DFT results

K2CoSe2 in Ibam by DFT (PBEsol) (remark: not the ground state) => net magnetization 0.60 μB per atom
rhombohedral La$_{2}$ScFeO$_{6}$ in R$\bar{3}$ by r2SCAN meta-GGA => net magnetization 0.10 μB per atom
orthorhombic FePtPd in Imm2 by LAK => net magnetization 1.29 μB per atom
tetragonal Fe$_{3}$PdPtNi in P4mm by r2SCAN meta-GGA (remark: not the ground state) => net magnetization 1.82 μB per atom
triclinic La$_{2}$FeCoO$_{6}$ in P$\bar{1}$, uniaxially strained by +1.5% along [100] by DFT (PBEsol) => net magnetization 0.50 μB per atom
trigonal Hf$_{3}$VS$_{8}$ in P$\bar{3}$m1, ε$_{biax}$ = +2% in the (0001) plane by HSE03 => net magnetization 0.08 μB per atom
TiBiFe2O6 in R3, +1% biaxial strain in the (0001) plane by DFT (PBEsol) => net magnetization 0.01 μB per atom
Li4MnCo3O8 in R-3m, -3% biaxial strain in the (0001) plane by HSE06 hybrid DFT => net magnetization 0.12 μB per atom
CrAsBr in P-6m2, on the lattice of MoAsBr by DFT (PBEsol) => net magnetization 0.76 μB per atom
cubic Sr$_{2}$CrSnO$_{6}$ in Fm$\bar{3}$m by r2SCAN+rVV10 => net magnetization 0.20 μB per atom
trigonal Hf$_{2}$ZrVSe$_{8}$ in P$\bar{3}$m1, ε$_{biax}$ = +2% in the (0001) plane by PBE+D3(BJ) => net magnetization 0.09 μB per atom
alpha-manganese monotelluride in P6$_{3}$/mmc by DFT (PBE) (remark: not the ground state) => net magnetization 2.02 μB per atom
Fe3Co2Pd in P4/mmm by DFT (PBE) => net magnetization 2.00 μB per atom
TiVO4 in P-421m, +1% uniaxial strain along [110] by DFT (PBEsol) => net magnetization 0.17 μB per atom
monoclinic CoAg$_{2}$Cu in P2/m, ε$_{biax}$ = -1.6% in the (010) plane by DFT (PBEsol) => net magnetization 0.39 μB per atom
CrMoN2 in P-6m2 by DFT-LDA (remark: not the ground state) => net magnetization 0.21 μB per atom